First-principles data

[HISS] HgPtCl6 (space group C2/m, monoclinic), two-dimensional structure, 2-layer: calculated minimum direct band gap = 3.182 eV
[r²SCAN] Zn2SeTe (space group P3m1, trigonal), neutral vacant zinc site (site 6 of 8), 48-atom supercell, referenced to the pure elements: formation energy E_f = 2.25 eV
[r²SCAN] In2GaAl3P6 (space group Pm, monoclinic): lattice parameter a = 6.875 angstrom, lattice constant b = 3.966 angstrom, c-axis lattice parameter = 9.726 angstrom
[B1WC] Hg3S2F2 (space group I213, cubic), oxygen dopant on a fluorine site, 6.25% O doping: total spin magnetic moment of the cell = 1 μB, maximum local spin moment = 0.547 μB
[GGA-PBEsol] (100) La2RhAl4Ge2 surface (space group I4/mmm, tetragonal), 4.3 Å thick: work function = 3.68 eV
[HSE06+BSE] SrCu2O2 (space group I41/amd, tetragonal): lowest direct exciton binding energy = 0.326 eV, refractive index at 589 nm including excitonic effects = 2.501
[GGA-PBEsol] Al5P2AsSb2 (space group Cm, monoclinic), neutral phosphorus-on-aluminum antisite defect (next to 1 P and 3 Sb), 30-atom supercell, referenced to the pure elements: formation energy E_f = 1.74 eV
[HSE] (010) SnGe2Se2Te surface (space group Cmc21, orthorhombic), 9.1 Å thick: calculated minimum direct band gap = 1.168 eV
[GGA-PBEsol] BaMgZn2 (space group R-3m, rhombohedral), silver dopant on a magnesium site, 12.5% Ag doping: DOS near EF (about ±0.4 eV) = 0.707 states/eV per atom
[HSE03] (001) NiAu6Cu5 surface (space group Immm, orthorhombic), 11.9 Å thick: work function = 4.80 eV
[rev-vdW-DF2] In5GaSe3S3 (space group Cm, monoclinic), two-dimensional structure, 2-layer: CBM depth below vacuum = 4.74 eV
[r²SCAN] YSc2In3N6 (space group P4/mmm, tetragonal), neutral vacant indium site (site 2 of 2), 48-atom simulation cell (remark: doubtful: the moment doesn't fit the electron count, so bands are partly filled on this k-mesh): total spin magnetic moment of the cell = 2.562 μB, maximum local spin moment = 0.281 μB
[GGA-PBEsol] (110) HfZr2TiN4 surface (space group P4mm, tetragonal), 4.5 Å thick: surface energy per unit area = 1.60 J m-2
[MS0] (110) Ba2SrMg surface (space group P4/mmm, tetragonal), 9.2 Å thick: work function = 2.48 eV
[rSCAN] Li4Al3GaSe8 (space group I-4m2, tetragonal) (remark: doubtful: it includes the strain energy of another functional's geometry): ΔEf = -1.19 eV/atom
[GGA-PBEsol] Co4Pt5Zn (space group P4/mmm, tetragonal): cell volume per atom = 13.2 A^3/atom
[HSE] Al7P2As5 (space group Imm2, orthorhombic), neutral vacant arsenic site (site 3 of 3), 28-atom supercell, referenced to the pure elements: formation energy E_f = 4.50 eV
[PET-OMat-S (machine-learned potential)] Fe2As2TeSe (space group P-1): cell volume per atom = 17.1 A^3/atom
[LDA] MoSCl3 (space group P-1), O substituting for Cl (site 2 of 3), 1 in 24: calculated electronic gap between occupied and empty levels = 0.281 eV
[LDA] Sc2C (space group P-3m1, trigonal), silicon dopant on a carbon site, 1 of 9 replaced: DOS near EF (about ±0.4 eV) = 0.900 states/eV per atom
[LDA] BaSr2Bi2 (space group P-3m1, trigonal): direction-averaged hole mass mh (harmonic mean) = 0.146 m0, energy of mixing ΔE_mix (reference states: Sr3Bi2 and Ba3Bi2, both in space group P-3m1) = -8.470 meV per atom
[r²SCAN] Mo2VSe2Te4 (space group P3m1, trigonal), arsenic dopant on a selenium site (site 1 of 2), 1 of 8 replaced: total spin magnetic moment of the cell = 5.003 μB, maximum local spin moment = 1.435 μB
[PBEsol+SOC] (110) Ba2Cd surface (space group I4/mmm, tetragonal), 14.8 Å thick: DOS near EF (about ±0.2 eV) = 1.143 states/eV per atom
[HISS] In2SiS2Se (space group P-1, triclinic), two-dimensional structure, thickness 1 layer (remark: doubtful): direction-averaged hole mass mh (harmonic mean) = 2.414 m0